Computed values

Compound	Symmetry	Method	Remark	Energy of formation [eV/atom]
TaMnC	I$\bar{4}$m2	r²SCAN	not the ground state; doubtful: it includes the strain energy of another functional's geometry	-0.15
MoCrC$_{2}$	P$\bar{3}$m1	GGA-PBE	-	-0.02